D022 NbAl3, -2% (110) biaxial strain by DFT (r2SCAN) => N(E) within ~0.2 eV of E_F 0.141 states/eV per atom, strain energy 14.59 meV per atom, half-trace of the in-plane stress tensor (compression negative) -7.731 GPa
V6ON5 (I4/mmm, tetragonal), same cell size and shape as Nb6ON5 by optB86b-vdW => net magnetization 0.1 Bohr magnetons per atom
Lu2C2N4O (C2/c, monoclinic) by MACE-MPA-0 (machine-learned potential) (remark: without LO-TO splitting) => highest phonon wavenumber at q = 0 (without LO–TO splitting) 2046 cm^-1
K2CuAgHf2S6 (Amm2) by rev-vdW-DF2 => calculated minimum direct band gap 0.836 eV
Sn2Mn3S3Se2 (R3m, rhombohedral), same cell size and shape as Sn2Cd3S3Se2 by DFT (r2SCAN) => N(E) within ~0.2 eV of E_F 0.168 states/eV per atom, near-E_F spin polarization 21.77 %, highest spin moment of any atom 4.468 Bohr magnetons
VCu3 (Pm-3m, cubic) by DFT-PBEsol => elastic constant C11 190.0 GPa, elastic constant C12 136.9 GPa, elastic constant C44 79.09 GPa, ν (Hill average) 0.351, longitudinal wave velocity of the polycrystalline aggregate 5.228 km s⁻¹, v_t (polycrystal) 2.504 km s⁻¹
ordered Zr0.5Ti0.5S2 (C2/m, monoclinic) by MACE-MPA-0 (machine-learned potential) => enthalpy of formation -1.3 eV/atom
BeZnSe2 (Cm, monoclinic) by hybrid DFT (HSE06) => average volume per atom 20 Å^3/atom
KCdFBrCl (Cm, monoclinic) by PET-MAD-S 1.6 (machine-learned potential) => arithmetic mean of the Voigt and Reuss shear moduli 6.66 GPa, VRH Young's modulus 17.67 GPa, largest normal-mode wavenumber at the simulation cell's Brillouin-zone center 390.7 cm^-1, relative energy vs. the Pm ordering with 57% heteroatomic pairs -3.521 meV per atom, ν (Hill average) 0.326, longitudinal wave velocity of the polycrystalline aggregate 2.644 km s⁻¹
C2H14F4O5SeZr (P-1, triclinic) by SevenNet-0+D3(BJ) (machine-learned potential) => enthalpy of formation -1.3 eV/atom
ordered Mg0.5Hg0.25Zn0.25S (I-42m, tetragonal), +1.5% [100]/[001] shear strain by r²SCANh => calculated E_g 2.8 eV
Ti3Ru2Al (P4/mmm, tetragonal) by TM (remark: doubtful: it includes the strain energy of another functional's geometry) => enthalpy of formation -0.6 eV/atom
MgLi2SiTe4 (I-42m) by SCAN => calculated minimum direct band gap 1.831 eV
Sc3PBi2 (P-3m1, trigonal) by vdW-DF => N(E) within ~0.2 eV of E_F 0.284 states/eV per atom
Al4N2AsSb (Pmm2), -2% biaxial strain in the (100) plane by optB88-vdW => N(E) within ~0.2 eV of E_F 0.258 states/eV per atom
Hf2Te (Cmcm, orthorhombic) by DFT-PBEsol => crystal density 12.69 g/cm3, ⟨d_NN⟩ 2.968 Å, unit-cell parameter a 3.591 Å, cell length b 14.36 Å, lattice parameter c 4.917 Å, ⟨d⟩ from the Hf site to its 10 NNs 3.066 Å
TaNi4Al5 (P4/mmm, tetragonal) by MACE-MPA-0 (machine-learned potential) (remark: without LO-TO splitting) => highest phonon wavenumber at q = 0 (without LO–TO splitting) 336 cm^-1
ordered ScTa0.5Nb0.5O4 (P2, monoclinic) by DFT-PBEsol => average volume per atom 12 Å^3/atom
Nb2VSe4Te2 (P3m1, trigonal) by rev-vdW-DF2 => N(E) within ~0.2 eV of E_F 0.884 states/eV per atom, near-E_F spin polarization 1.62 %, highest spin moment of any atom 0.819 Bohr magnetons
KMg4Sb3 (R-3m) by DFT-PBEsol => hole eff. mass (directional harmonic avg.) 0.257 m₀
cubic NbN, same cell size and shape as HfN by DFT (r2SCAN) (remark: doubtful) => N(E) within ~0.2 eV of E_F 0.491 states/eV per atom
MnBiO4 (I41/amd), spins parallel by LDA+U => highest spin moment of any atom 1.664 Bohr magnetons
Ni2GaS3 (Cm) by PBEsol+DMFT => calculated E_g 0.0 eV
Tl2InBr4Cl (I4mm, tetragonal) by hybrid DFT (HSE06) (remark: doubtful: it relaxed to a cell whose proportions differ from the given one's by over 8%) => enthalpy of formation -1.0 eV/atom
Ti2ZrSe5Te (P3m1, trigonal), +3% (0001) biaxial strain by r²SCAN+rVV10 => strain energy 15.93 meV per atom, half-trace of the in-plane stress tensor (compression negative) 3.543 GPa
CuS2C2O6F6 (P-1), -0.5% uniaxial strain along [010] by rev-vdW-DF2 => highest spin moment of any atom 0.659 Bohr magnetons, strain energy 0.132 meV per atom, σ_uniaxial (tensile > 0) -0.147 GPa
Nb2Co8NiGa (P3m1) by DFT-PBEsol => N(E) within ~0.4 eV of E_F 1.365 states/eV per atom, near-E_F spin polarization -13.67 %, highest spin moment of any atom 1.236 Bohr magnetons
Ti2Rh2Co2ZnAl (P4mm, tetragonal) by DFT (r2SCAN) => net magnetization 0.1 Bohr magnetons per atom
ordered K0.5Rb2.5AuBr2 (C2/m, monoclinic) by DD-PBE0+SOC => calculated minimum direct band gap 5.017 eV
Sr2Ir (I4/mcm, tetragonal) by PET-OMAD-S (machine-learned potential) => Debye temperature Θ_D from the average sound velocity 200.3 K
ordered Mg0.5Cd0.5S0.75Se0.25 (Cmm2, orthorhombic) by hybrid DFT (HSE06) => average volume per atom 25 Å^3/atom
HfTaGe (P4/nmm, tetragonal) by OFR2 => N(E) within ~0.2 eV of E_F 0.346 states/eV per atom